Computed values

Crystal; Space group; System; Method; Remark; Gallium-69 contact hyperfine constant [MHz]; b(⁶⁹Ga) (axial hf term, A∥ = a + 2b) [MHz]
GaN (gallium nitride); -; Sc substitutional on Ga adjacent to a Mn substitutional on Ga (Sc(Ga)–Mn(Ga)), charge 0, spin 2, about Cs symmetry, nucleus: Ga with 4 N at 1.93 to 1.96 Å, 3.22 Å from the atom with the most spin, mean of 2 alike; PBEsol on HSE06 geometries; the isotropic part lacks core polarization; 24.0; 1.69
β-gallium oxide; C2/m, no. 12; In substitutional on Ga adjacent to a Ca substitutional on Ga (In(Ga)–Ca(Ga)), charge 0, spin 1/2, on the Ga site with 6 O at a mean 2.00 Å and the Ga site with 6 O at a mean 2.00 Å, about C1 symmetry, nucleus: Ga with 6 O at 1.93 to 2.06 Å, 2.06 Å from the atom with the most spin; r2SCAN on HSE06 geometries; "the isotropic part lacks core polarization; in a test radical the isotropic part was over 25% off the all-electron value"; -44.7; -0.52
GaAs (gallium arsenide); -; Ga on the As site adjacent to As on the Ga site (Ga(As)–As(Ga)), charge +1, spin 1/2, about Cs symmetry, nucleus: Ga with 3 As at 2.43 to 2.48 Å and 1 Ga at 2.49 Å, 2.49 Å from the atom with the most spin, mean of 2 alike; PBEsol on HSE06 geometries; "probably depends on the cell's size; sensitive to the k-mesh; the isotropic part lacks core polarization"; 159; 27.0
GaP (gallium phosphide); -; Ga monovacancy adjacent to a S substitutional on P (V(Ga)–S(P)), charge 0, spin 1, about C3v symmetry, nucleus: Ga with 4 P at 2.36 to 2.38 Å, 2.36 Å from the atom with the most spin, mean of 6 alike; HSE06; "rough, as it's sensitive to the k-mesh; the isotropic part lacks core polarization"; -10.8; 3.18